Simulation summary

Pb2GeTeSe2 (P3m1), temperature: 600, bands: hse06, doping: 19; Boltzmann transport with scattering in proportion to the density of states (r²SCAN's bands fitted to HSE06's, with spin-orbit coupling); thermoelectric power for 10¹⁹ electrons/cm³ at 600 K in the DOS scattering model -178 uV/K; thermopower at 600 K for 10¹⁹ cm⁻³ hole doping with a scattering rate proportional to the density of states 251 uV/K
2H-WTe<sub>2</sub>, temperature: 600, bands: hse06, doping: 19; Boltzmann transport with scattering in proportion to the density of states (r²SCAN's bands fitted to HSE06's, with spin-orbit coupling); thermoelectric power for 10¹⁹ electrons/cm³ at 600 K in the DOS scattering model -425 uV/K; thermopower at 600 K for 10¹⁹ cm⁻³ hole doping with a scattering rate proportional to the density of states 307 uV/K
Ba<sub>3</sub>AsN (P6<sub>3</sub>/mmc, #194), temperature: 600, bands: hse06, doping: 19; Boltzmann transport with scattering in proportion to the density of states (r²SCAN's bands fitted to HSE06's, with spin-orbit coupling); thermoelectric power for 10¹⁹ electrons/cm³ at 600 K in the DOS scattering model -275 uV/K; thermopower at 600 K for 10¹⁹ cm⁻³ hole doping with a scattering rate proportional to the density of states 189 uV/K
MoTe<sub>2</sub> (P6<sub>3</sub>/mmc, #194), temperature: 600, bands: hse06, doping: 19; Boltzmann transport with scattering in proportion to the density of states (r²SCAN's bands fitted to HSE06's, with spin-orbit coupling); thermoelectric power for 10¹⁹ electrons/cm³ at 600 K in the DOS scattering model -373 uV/K; thermopower at 600 K for 10¹⁹ cm⁻³ hole doping with a scattering rate proportional to the density of states 394 uV/K